Calculated properties

Crystal & Symmetry & Theory & Result \\
\hline
LaSn$_2$S$_4$ & #63 & r2SCAN+rVV10 & N(E$_F$) including spin-orbit coupling 0.43 per eV per atom \\
Cs$_2$Tl$_{12}$O$_7$ & #147 & r2SCAN+rVV10 & EFG V$_{zz}$ (Cs) -7.41 ×10²¹ V/m²; EFG asymmetry parameter η at the Cs site 0.00; magnitude of e²qQ/h at the Cs site 0.615 MHz; highest ν$_{NQR}$(Cs) 0.132 MHz \\
K$_3$AgHg$_2$F$_9$ & #164 & HSE & theoretical bandgap energy 0.00 eV \\
BaPd2Au10 & Fmmm & r²SCAN & barium 5p occupation number per atom 6.0; occupied Ba 5p band centre relative to E$_F$ -13.23 eV; palladium 4d occupation number per atom 9.4; occupied Pd 4d band centre relative to E$_F$ -2.36 eV; gold 5d occupation number per atom 9.8; occupied Au 5d band centre relative to E$_F$ -4.07 eV \\
La$_2$Ni$_2$Al & #127 & r²SCAN & La 5d partial density of states at the Fermi level per eV per La atom 0.65; La 4f partial density of states at the Fermi level per eV per La atom 0.10; Ni 3d partial density of states at the Fermi level per eV per Ni atom 0.40; Al 3p partial density of states at the Fermi level per eV per Al atom 0.67 \\
La2CuZn4Ge3 & P-4m2 & r²SCAN & magnitude of e²qQ/h at the Cu site 23.0 MHz; highest ν$_{NQR}$(Cu) 11.5 MHz \\
HfTi$_5$C$_4$ & #12 & r²SCAN & second-order elastic constant C$_{11}$ 399 GPa; second-order elastic constant C$_{12}$ 86.9 GPa; second-order elastic constant C$_{13}$ 82.2 GPa; second-order elastic constant C$_{22}$ 403 GPa; second-order elastic constant C$_{23}$ 96.4 GPa; second-order elastic constant C$_{33}$ 310 GPa \\
Y2Ni3Al5 & Cmc21 & r²SCAN & closest Ni–Al contact distance 2.43 angstrom; closest Y–Ni contact distance 2.70 angstrom \\